Q: What does r2SCAN+U give for Sm2Cu(SO4)2(TeO3)2 [P-1, #2]?
A: The formation energy is -2.08 eV atom⁻¹.